Simulation summary

## Ag1 Ga2 Sc8 [C2/m]
r2SCAN results
B_0: 66 GPa

## Ga4 Pr9 [I4/m]
r2SCAN results
B_0: 44 GPa

## YScRh [P-62m]
r2SCAN results
B_0: 87 GPa

## Mn1 Sb2 Se4 [C2/m]
r²SCAN+rVV10 results
B_0: 29 GPa